{"compound": "RbKBrI", "space_group": "P4/mmm", "system": "Se substituting for I, 1 in 8", "method": "PET-OMat-S+D3(BJ) (machine-learned potential)", "energy of substitution [eV]": 2.20}
{"compound": "Bi4 Pt4 Ti3", "space_group": "I-42m", "method": "DFT-PBEsol", "ΔEf [eV per atom]": -0.50}
{"compound": "Te4O9", "space_group": "R-3", "system": "Nb substituting for Te (6-fold site), 1 in 8", "method": "DFT (LDA)", "remark": "doubtful: it includes the strain energy of another functional's geometry", "energy of substitution [eV]": -4.58}
{"compound": "As3 Ga1 In2 (100) surface", "space_group": "Cmc21", "system": "12.3 Å film", "method": "DFT-HSE06", "surface energy per unit area [J/m2]": 0.48}
{"compound": "Ni7 Pt3 (110) surface", "space_group": "C2/m", "system": "14.0 Å film", "method": "DFT-PBEsol", "net magnetic moment μ [μ_B/atom]": 0.58}
{"compound": "Cd1 P2 Rb4", "space_group": "R-3m", "system": "S substituting for P, 1 in 8", "method": "DFT-r2SCAN", "remark": "doubtful", "energy of substitution [eV]": -0.83}
{"compound": "Hf2 Ni1 Si2 (100) surface", "space_group": "P4/mbm", "system": "12.3 Å film", "method": "PET-OMat-S (machine-learned potential)", "surface energy per unit area [J/m2]": 2.03}
{"compound": "spinel GeCu2O4", "space_group": "I41/amd", "system": "Zn substituting for Cu, 1 in 8", "method": "BEEF-vdW", "remark": "not the ground state", "calculated E_gap (HOMO-LUMO) [eV]": 0.000}
{"compound": "Hf5 Te4", "space_group": "I4/m", "system": "Mo substituting for Hf (12-fold site), 20% Mo", "method": "DFT (LDA)", "DOS within ~0.4 eV of EF [states/eV per atom]": 0.529}
{"compound": "trigonal Na3InCl6 (0001) surface", "system": "18.5 Å film", "method": "DFT-r2SCAN", "ionisation energy [eV]": 8.67}
{"compound": "TaNbNi", "space_group": "Fddd", "system": "(100) surface, 3.8 Å film", "method": "DFT-PBEsol", "remark": "doubtful: the average over energy may be far from the value at the Fermi level itself, and can even change the other way", "DOS within ~0.2 eV of EF [states/eV per atom]": 1.315}
{"compound": "blue gold (AuIn2)", "system": "Ag substituting for In, 6.25% Ag", "method": "DFT-r2SCAN", "a-axis length [angstrom]": 6.549, "average bond length at the dopant site (4 nearest neighbors) [angstrom]": 2.877, "relative change in mean atomic volume [%]": -0.767}
{"compound": "Ge2 Pd3 Pt3 Si1", "space_group": "P-6", "method": "r²SCAN+SOC", "ΔEf [eV per atom]": -0.55}
{"compound": "Ir1 O8 V2 W1 (010) surface", "space_group": "Imm2", "system": "9.9 Å film", "method": "DFT-HSE06", "net magnetic moment μ [μ_B/atom]": 0.19}
{"compound": "Ho2 O2 Sb1", "space_group": "I4/mmm", "method": "PBEsol+SOC", "DOS within ~0.2 eV of EF [states/eV per atom]": 1.508, "maximum site-projected spin moment [Bohr magnetons]": 3.633, "largest orbital moment magnitude on any atom [Bohr magnetons]": 3.765}
{"compound": "As1 C1 Cr3", "space_group": "Cmcm", "method": "PBEsol+DMFT", "remark": "not the ground state", "largest persistent d-electron local moment in the paramagnet [Bohr magnetons]": 0.718, "largest unscreened (instantaneous) d-shell local moment [Bohr magnetons]": 2.047}